| crystal | space group | theory | remark | ΔHf [eV/atom] |
|---|---|---|---|---|
| LiMgPdAu | F-43m | PET-OMat-S (machine-learned potential) | - | -0.54 |
| BaPbOS | R3m, no. 160 | DFT (LDA) | doubtful: it includes the strain energy of another functional's geometry | -1.63 |
| SnPtSe4 | C2/m, no. 12 | r²SCAN+rVV10 | doubtful: it includes the strain energy of another functional's geometry | -0.44 |
| gallium bismuthide | P63/mmc, no. 194 | DFT-PBEsol | - | 0.11 |
| AgBGe | P63/mmc, no. 194 | SCAN | doubtful: it includes the strain energy of another functional's geometry | 0.58 |
| YAlGe | Cmcm, no. 63 | vdW-DF-C09 | doubtful: it includes the strain energy of another functional's geometry | -0.75 |
| Sr2CaV2O6 | Imm2, no. 44 | PBE+U | - | -2.88 |
| GaAl5 | C2/m | optB88-vdW | doubtful: it includes the strain energy of another functional's geometry | 0.03 |